DFT results

Within optB88-vdW//rev-vdW-DF2, surface reaction W(CH3)6* → W(CH3)5* + CH3* over Si-terminated tetragonal WSi2(112) pre-covered by 7.2 H atoms per square nanometre (simulation cell of 1.24 nm² in the surface plane) (remark: the same calculation in rev-vdW-DF2 missed its lab check on clean surfaces' barriers; any barrier to entering the layer is left out) is found to have a transition-state energy relative to the gas-phase reactant of 0.00 eV.